We ran r2SCAN on Al$_{11}$IrLa (space group C2/m) and found that its stiffness coefficient c$_{46}$ is -15.5 GPa.
When Rh2SbTe (space group P-6m2) is calculated with r2SCAN, the intraband plasma frequency is 5.20 eV, the RMS Fermi velocity is 6.27 ×10⁵ m/s, the ρ$_0$ × λ is 11.7 ×10⁻¹⁶ Ω m², the plasma frequency along the direction where it is lowest is 5.03 eV, the maximum plasma frequency is 5.53 eV and the product of resistivity and electron mean free path along the most favourable axis is 10.9 ×10⁻¹⁶ Ω m².
When PuCaBa$_2$O$_6$ (space group C2/m) is calculated with r2SCAN, the absolute value of the spin moment μ$_S$ at the Pu site (SOC included) is 0.03 μB.
When the 99Ru Mössbauer spectrum of ScZrNiRu (space group Pmmm) is calculated with r2SCAN, the Ru IS vs. Ru metal is 0.08 mm/s, the electric quadrupole interaction parameter eQV_zz for ruthenium is -0.40 mm/s, the EFG tensor eigenvalue V$_{zz}$ for Ru is -5.16 ×10²¹ V/m² and the (V$_{xx}$ − V$_{yy}$)/V$_{zz}$ at the Ru site is 0.88.
When AlRh$_6$Fe (space group C2/m) is calculated with r2SCAN, the largest sphere-integrated spin magnetic moment is 3.35 μB.
We ran r2SCAN on NiZr$_2$As (space group Amm2) and found that its wavelength of the reflectance dip is 740 nm and its dip reflectance is 49 %.
We ran r2SCAN on AgAu2Zn3 (space group Cmmm) and found that its incompressibility is 123 GPa.
When Y2PtZn3 (space group Pmm2) is calculated with r2SCAN, the spectral width of the hyperbolic regime is 0.00 eV and the mean imaginary dielectric constant ε₂ due to interband transitions at wavelengths of 800 to 2500 nm is 48.
When Ni$_3$MgCa$_4$Si$_8$O$_{24}$ (space group C2) is calculated with r2SCAN+U, the average Ca Bader charge is 1.64 e, the average Mg Bader charge is 1.77 e, the average Ni Bader charge is 1.40 e, the average Si Bader charge is 3.32 e and the average O Bader charge is -1.63 e.
When LaMgGeF (space group P4/nmm) is calculated with r2SCAN, the electron effective mass m* is 0.32 m₀.
We ran r2SCAN on Ag6Au5Ga (space group Immm) and found that its E$_{form}$ is -0.1 eV atom⁻¹.
When Au$_3$PtSr$_2$Ge$_4$ (space group P$\bar{4}$m2) is calculated with r2SCAN, the intraband plasma frequency is 5.04 eV, the RMS Fermi velocity is 6.72 ×10⁵ m/s, the ρ$_0$ × λ is 14.0 ×10⁻¹⁶ Ω m², the plasma frequency along the direction where it is lowest is 3.37 eV, the maximum plasma frequency is 5.70 eV and the product of resistivity and electron mean free path along the most favourable axis is 10.9 ×10⁻¹⁶ Ω m².